Computed values

Formula & Case & Method & Harmonic frequency of the highest-energy normal mode [cm⁻¹] \\
\hline
[Pb(C₆H₄O₂)(OH)]- in aqueous media & distorted trigonal pyramidal, singlet, ligand bound by 2 phenolic O; ligand, in any protonation state: catecholate & B3LYP-D4/C-PCM with no outer waters & 3782 \\
aqueous [Mo(C4H3O6)(OH)(H2O)2] & octahedral, triplet, ligand bound by 1 alcohol O and 2 carboxyl O, protonated at alcohol O; ligand, in any protonation state: L-tartrate & B3LYP-D4/C-PCM with no outer waters & 3791 \\
[As(H₂SiO₄)(OH)₂]- in aqueous media & trigonal pyramidal, singlet, ligand bound by 1 O, protonated at O ×2; ligand, in any protonation state: silicate & B3LYP-D4/C-PCM with no outer waters & 3822 \\
[Pd(C₂H₈N₂)(OH)(H₂O)]⁺ in aqueous solution & square planar, singlet, ligand bound by 2 amine N; ligand, in any protonation state: ethylenediamine & B3LYP-D4/C-PCM with no outer waters & 3800 \\
Hf(C₆H₄NO₂)(OH)₅²⁻ (aq) & pentagonal bipyramidal, singlet, ligand bound by 1 carboxyl O and 1 ring N; ligand, in any protonation state: picolinate & B3LYP-D4/C-PCM with no outer waters & 3839 \\
[CrO₂(C₄H₅O₆)(OH)] in aqueous solution & tetrahedral, singlet, ligand bound by 1 alcohol O, protonated at alcohol O and carboxyl O ×2; ligand, in any protonation state: L-tartrate & B3LYP-D4/C-PCM with no outer waters & 3792 \\
[Ce(C₆H₅O₇)(H₂O)₅]⁺ in aqueous solution & dodecahedral, singlet, ligand bound by 1 alcohol O and 2 carboxyl O, protonated at carboxyl O; ligand, in any protonation state: citrate & B3LYP-D4/C-PCM with no outer waters & 3826 \\
[Co(C₆H₅N₃)₂(H₂O)₄]²⁺(aq) & octahedral, quartet, ligand bound by 2 ring N, protonated at ring N ×2; ligand, in any protonation state: benzotriazole & B3LYP-D4/C-PCM with no outer waters & 3829 \\
[Ce(NO₃)(H₂O)₇]²⁺(aq) & capped square antiprismatic, doublet, ligand bound by 2 O; ligand, in any protonation state: nitrate & B3LYP-D4/C-PCM with no outer waters & 3838 \\
[TeOF(OH)₂]- in aqueous media & sawhorse structure, 2S + 1 = 1 & B3LYP-D4/C-PCM with no outer waters & 3747 \\
[CeF₄(H₂O)₃]- in aqueous media & distorted capped trigonal prismatic, doublet & B3LYP-D4/C-PCM with no outer waters & 3820 \\
WO₃(C₂H₄NO₂)₂²⁻ (aq) & distorted octahedral, singlet, ligand bound by 2 amine N and 1 carboxyl O; ligand, in any protonation state: glycinate & B3LYP-D4/C-PCM with no outer waters & 3544 \\
[ReO₂(C₆H₆O₇)(OH)(H₂O)] in aqueous solution & distorted octahedral, singlet, ligand bound by 1 alcohol O and 1 carboxyl O, protonated at carboxyl O ×2; ligand, in any protonation state: citrate & B3LYP-D4/C-PCM with no outer waters & 3779 \\
aqueous [In(C₆H₅N₃)₂(H₂O)₄]³⁺ ion & octahedral, singlet, ligand bound by 2 ring N, protonated at ring N ×2; ligand, in any protonation state: benzotriazole & B3LYP-D4/C-PCM with no outer waters & 3799 \\
[WOF₂(OH)₂]- in aqueous media & distorted trigonal bipyramidal, doublet & B3LYP-D4/C-PCM with no outer waters & 3758 \\
[Fe(C₁₀H₁₃N₂O₈)(H₂O)] in aqueous solution & distorted octahedral, sextet, ligand bound by 2 amine N and 3 carboxyl O, protonated at carboxyl O; ligand, in any protonation state: ethylenediaminetetraacetate & B3LYP-D4/C-PCM with no outer waters & 3774 \\